DFT results

Q: What does PBEsol molecular dynamics give for one impact of a neutral 50 eV Ar atom on rearranged form of amorphous Si3N4 with F and NH (incident at 30° from the normal, on a line that passes 1.59 Å from H 1.0 Å below the top and 1.66 Å from N 1.8 Å below the top, slab at 0 K) (remark: not checked against measurements; one trajectory, not a mean; a learned potential made the glass)?
A: The kinetic energy of the reflected Ar is 2.13 eV and the share of its energy that the reflected Ar keeps is 4.3 %.